compound, symmetry, method, result
Mn4Pd7Pt, P-1, r²SCAN, main component V_zz of the EFG tensor at Pt 8.21 ×10²¹ V/m²; platinum electric field gradient (EFG) asymmetry parameter 0.90
Ba4Pt2Ga3, C2/m, r²SCAN, main component V_zz of the EFG tensor at Pt 20.6 ×10²¹ V/m²; platinum electric field gradient (EFG) asymmetry parameter 0.04
KPt6AgB2, P6/mmm, r²SCAN, main component V_zz of the EFG tensor at B -0.17 ×10²¹ V/m²; absolute value of eQV_zz/h at the boron nucleus 0.171 MHz; highest B NQR frequency 0.086 MHz
TlAgHg2Cl8, P-1, r2SCAN+rVV10, main component V_zz of the EFG tensor at Hg -41.7 ×10²¹ V/m²; mercury electric field gradient (EFG) asymmetry parameter 0.18
TaIr2Pd, P4/mmm, r²SCAN, main component V_zz of the EFG tensor at Ir 9.46 ×10²¹ V/m²; iridium electric field gradient (EFG) asymmetry parameter 0.05
Rb8Au2O3, C2/m, r2SCAN+rVV10, main component V_zz of the EFG tensor at Au 2.61 ×10²¹ V/m²; gold electric field gradient (EFG) asymmetry parameter 0.48; absolute value of eQV_zz/h at the gold nucleus 34.5 MHz; highest Au NQR frequency 17.9 MHz
Cs2AuF, Pnma, r2SCAN+rVV10, main component V_zz of the EFG tensor at Au -2.65 ×10²¹ V/m²; gold electric field gradient (EFG) asymmetry parameter 0.49; absolute value of eQV_zz/h at the gold nucleus 35.0 MHz; highest Au NQR frequency 18.2 MHz
Au2AlSn, R-3m, r²SCAN, main component V_zz of the EFG tensor at Au -17.6 ×10²¹ V/m²; gold electric field gradient (EFG) asymmetry parameter 0.00; absolute value of eQV_zz/h at the gold nucleus 233 MHz; highest Au NQR frequency 117 MHz